Calculated properties

Task: estimate the GGA-PBEsol result for cubic AlPd₂Cu (Fm3̄m, No. 225) (remark: without LO-TO splitting).
Answer: highest-frequency Γ mode without LO–TO splitting 272 cm⁻¹